Fe2InO4 in R-3m, spins ferromagnetic | rSCAN | electronic density of states near the Fermi level (within about 0.4 eV) 0.353 states/eV per atom | spin polarization near the Fermi level -99.29 % | maximum site-projected spin moment 3.905 μB
orthorhombic Ta2NbP3 in Ima2 | r2SCAN+rVV10 (remark: doubtful) | electronic density of states near the Fermi level (within about 0.4 eV) 0.331 states/eV per atom